Crystal & Symmetry & System & Theory & Remark & Result \\
\hline
MgSiP2O8 & C2/m & - & PBEsol & without LO-TO splitting & highest Γ-point phonon frequency 1228 1/cm \\
Ag$_{2}$ZnSnS$_{3}$Se & Cm & - & PET-OMAD-S+D3(BJ) (machine-learned potential) & without LO-TO splitting & highest Γ-point phonon frequency 337 1/cm \\
PbCd$_{3}$Se$_{3}$Te & Pmm2 & -3% biaxial strain in the (010) plane & MACE-MPA-0+D3(BJ) (machine-learned potential) & - & mean atomic volume 32.4 Å³/atom \\
HfReS$_{2}$Te$_{2}$ & P3m1 & - & rVV10 & - & D$_{calc}$ 7.760 g/cm3; average nearest-neighbor distance 2.614 Å; a 3.618 Å; c 12.91 Å; avg. NN distance at the Re site (6 neighbors) 2.609 Å \\